bare tungsten(110), reaction HfCp(NMe2)3 → Hf(C5H5)(NMe2)2* + NMe2* (HfCp(NMe2)3 = (cyclopentadienyl)tris(dimethylamido)hafnium) at a full inhibitor layer of (dimethylamino)dimethyl(octyl)silane (bound by SiMe2(nOct)(NMe2) → SiC11H26N* + CH3*; 1.3 per nm²), 1.48 nm² cell
functional: r²SCAN+rVV10
remark: an unconfirmed saddle; the inhibitors move aside, over an unknown barrier
transition-state Hf–N distance (reacting atoms): 3.12 Å
transition-state Hf–W distance (reacting atoms): 5.03 Å
transition-state N–W distance (reacting atoms): 2.10 Å

bare ruthenium(0001), reaction [C9H15N2]* + HfCl4 → Cl* + [C9H15N2]HfCl3* at a full inhibitor layer of 1,3-diisopropylimidazol-2-ylidene (bound by IiPr → C9H15N2* + ½ H2; 1.9 per nm²), 1.57 nm² cell
functional: r²SCAN+rVV10
transition-state Hf–N distance (reacting atoms): 2.31 Å
transition-state Hf–Cl distance (reacting atoms): 3.02 Å
transition-state Cl–Ru distance (reacting atoms): 3.17 Å

bare copper(111), reaction Hf(NMe2)4 → Hf(NMe2)3* + NMe2* (Hf(NMe2)4 = tetrakis(dimethylamido)hafnium) at a full inhibitor layer of 1,3-diisopropylimidazol-2-ylidene (bound by IiPr → IiPr*; 1.3 per nm²), 1.48 nm² cell
functional: r²SCAN+rVV10
remark: an unconfirmed saddle; the inhibitors move aside, over an unknown barrier
transition-state Hf–N distance (reacting atoms): 4.49 Å
transition-state Hf–Cu distance (reacting atoms): 2.95 Å
transition-state N–Cu distance (reacting atoms): 1.91 Å